DFT results

## 3C-SiC (#216), +1% biaxial strain in the (001) plane
GFN1-xTB (tight binding) results
total energy per atom referenced to zero strain: 2.432 meV/atom
mean in-plane stress (negative in compression): 3.416 GPa

## IrCoSi2 (P21), +2.4% uniaxial strain along [001]
GGA-PBEsol results
total energy per atom referenced to zero strain: 3.410 meV/atom
uniaxial stress (tension positive): 3.675 GPa

## scandium copper sulfide ScCuS2 (#156), -0.8% uniaxial strain along [0001]
RPBE results
total energy per atom referenced to zero strain: 0.456 meV/atom
uniaxial stress (tension positive): -0.871 GPa

## InGaPAs (P3m1), +3% biaxial strain in the (0001) plane, other dimensions held
GFN1-xTB (tight binding) results
total energy per atom referenced to zero strain: 18.51 meV/atom
mean in-plane stress (negative in compression): 3.759 GPa

## α-LiH2N, -3% biaxial strain in the (110) plane
GGA-PBEsol results
total energy per atom referenced to zero strain: 2.818 meV/atom
mean in-plane stress (negative in compression): -2.014 GPa

## AsSbSTe2, isolated sheet, -2% biaxial strain in its plane
MACE-MPA-0 (machine-learned potential) results
total energy per atom referenced to zero strain: 6.013 meV/atom
average in-plane stress (tensile positive): -1.711 N/m

## zinc blende GaP, -2% biaxial strain in the (001) plane
GFN1-xTB (tight binding) results
total energy per atom referenced to zero strain: 6.283 meV/atom
mean in-plane stress (negative in compression): -2.287 GPa

## cadmium zinc telluride CdZnTe2 (#160), +2% uniaxial strain along [11-20]
MACE-MPA-0 (machine-learned potential) results
total energy per atom referenced to zero strain: 1.642 meV/atom
uniaxial stress (tension positive): 0.785 GPa

## HfZrO4 (P-4m2), -0.8% biaxial strain in the (001) plane
SevenNet-0+D3(BJ) (machine-learned potential) results
total energy per atom referenced to zero strain: 2.371 meV/atom
mean in-plane stress (negative in compression): -4.225 GPa

## Pb3Se2Te (#12), +1% biaxial strain in the (001) plane
GFN1-xTB (tight binding) results
total energy per atom referenced to zero strain: 1.946 meV/atom
mean in-plane stress (negative in compression): 1.137 GPa

## LuScTa2O8 (P2), +1.6% biaxial strain in the (001) plane, other dimensions held
GGA-PBE results
total energy per atom referenced to zero strain: 6.707 meV/atom
mean in-plane stress (negative in compression): 5.671 GPa

## W4SeS7 (#8), -1.6% biaxial strain in the (100) plane
GFN1-xTB (tight binding) results
total energy per atom referenced to zero strain: 6.619 meV/atom
mean in-plane stress (negative in compression): -3.967 GPa

## CdZnP2S6 (C2), +2% biaxial strain in the (001) plane
PET-OMat-S+D3(BJ) (machine-learned potential) results
total energy per atom referenced to zero strain: 6.568 meV/atom
mean in-plane stress (negative in compression): 2.454 GPa

## barium tin titanium oxide Ba2SnTiO6 (#123), +1% biaxial strain in the (110) plane, other dimensions held
CHGNet 0.3.0 (machine-learned potential) results
total energy per atom referenced to zero strain: 2.922 meV/atom
mean in-plane stress (negative in compression): 3.266 GPa

## shandite Ni3Pb2S2, +3% biaxial strain in the (0001) plane, other dimensions held
GGA-PBEsol results
total energy per atom referenced to zero strain: 13.49 meV/atom
mean in-plane stress (negative in compression): 3.998 GPa

## iridium platinum silicide IrPtSi2 (#11), +1% biaxial strain in the (010) plane
MACE-MPA-0 (machine-learned potential) results
total energy per atom referenced to zero strain: 2.652 meV/atom
mean in-plane stress (negative in compression): 2.835 GPa

## In3As2Sb (#1), +2.25% biaxial strain in the (010) plane, other dimensions held
LDA results
total energy per atom referenced to zero strain: 11.57 meV/atom
mean in-plane stress (negative in compression): 2.633 GPa

## RbRu4O8 (I4/m), +1.2% biaxial strain in the (001) plane
PET-OMAD-S (machine-learned potential) results
total energy per atom referenced to zero strain: 2.215 meV/atom
mean in-plane stress (negative in compression): 2.478 GPa

## zinc blende AlAs, -1% uniaxial strain along [111]
GGA-PBE results
total energy per atom referenced to zero strain: 0.929 meV/atom
uniaxial stress (tension positive): -1.231 GPa

## Mg2SnGeO6 (#8), -1.6% biaxial strain in the (100) plane
rigid-ion Morse (force field) results
total energy per atom referenced to zero strain: 3.898 meV/atom
mean in-plane stress (negative in compression): -3.333 GPa

## scandium copper indium oxide ScCu2InO4 (#12), +1% biaxial strain in the (010) plane
MACE-MPA-0 (machine-learned potential) results
total energy per atom referenced to zero strain: 2.056 meV/atom
mean in-plane stress (negative in compression): 2.372 GPa

## Ga2AlN3 (P3m1), +1.2% biaxial strain in the (10-10) plane
GGA-PBE results
total energy per atom referenced to zero strain: 3.668 meV/atom
mean in-plane stress (negative in compression): 4.359 GPa

## lutetium yttrium oxide LuYO3 (#156), +2% biaxial strain in the (0001) plane, other dimensions held
GGA-PBEsol results
total energy per atom referenced to zero strain: 12.42 meV/atom
mean in-plane stress (negative in compression): 7.806 GPa

## Al7P3As4 (#5), +1% biaxial strain in the (001) plane
SevenNet-l3i5 (machine-learned potential) results
total energy per atom referenced to zero strain: 1.669 meV/atom
mean in-plane stress (negative in compression): 1.199 GPa